First-principles data

Compound; Space group; Method; Result
SbAs; R3m; PET-OMat-S (machine-learned potential); highest Gamma-point phonon wavenumber of the calculated cell 205.5 cm^-1
ZnCdTe2; P-4m2; DFT-PBEsol; "highest Gamma-point phonon wavenumber of the calculated cell 173.6 cm^-1; mixing enthalpy with respect to F-43m ZnTe and F-43m CdTe 10.28 meV per atom"